DFT results

HfO2:Zr (6 nm, uncomplexed Zr) on SiO2 (1.25 nm) was studied in VASP (PBEsol, Makov-Payne), where its EB equals 0.000 eV, its threshold drift as log₁₀(ΔVTH/1 mV) equals 0.724, its log10 of the gate leakage J_leak in A cm⁻² equals -5.99 and its log10 RTS noise [µV] equals 2.60.